Calculated properties

Formula & System & Functional & Remark & Result \\
\hline
gallium zinc oxide (amorphous, 1 Ga per 1 Zn) & O atom (neighbours Ga at 1.83 Å (which has 4 O), Ga at 1.84 Å (4 O), Zn at 1.97 Å (3 O); 3.55 Å from the defect) at an O vacancy with one H 2.8 Å away (charge -1; as H on metal; the missing O was bonded to 2 Ga and 1 Zn; the metals nearest to the vacant site are Ga at 1.5 Å, Zn at 1.9 Å, Ga at 2.1 Å, Zn at 3.3 Å and Ga at 3.4 Å) & LAK ΔSCF on r2SCAN geometries & not checked against measurements; a learned potential made the glass; metals trap two of the electrons; without the cell's charged background, about 0.2 eV higher per unit of positive charge & oxygen 1s core-level binding energy minus its mean value in the film without defects 0.01 eV \\
V_O defect in amorphous In-Ga-Zn oxide, In/Ga/Zn = 1/3/2 & no. of sampled sites that can trap electrons: 32, Fermi level position: CBM & HSE06 (relaxed in HSE06) & a learned potential made the glass; not checked against measurements & fraction of sites for which q = +2 is the stable charge state 16 % \\